Computed values

Ge3Te5 in P-3m1, (0001) surface
functional: r2SCAN meta-GGA
surface energy per unit area: 0.01 J/m^2